Computed values

1. nickel tungsten oxide [P2/c], r2SCAN-D4 optimized structure: HSE (remark: on the structure from r²SCAN+D4) ion-clamped dielectric constant 5.00